According to HSE06, an N dangling bond (backed by two Si) with added H near the interface of Si3N4 on the polar faces of GaN (a-Si3N4/GaN(000-1) N-face, interface 2, 2.5 Å into the a-Si3N4) (remark: one site in one model) has a net spin polarization N↑ − N↓ in charge state 0 of 0.00 μ_B.